Computed values

CoAg5 (space group Cmmm) by r²SCAN+rVV10 (remark: not the ground state) -> net magnetization 0.3 Bohr magnetons per atom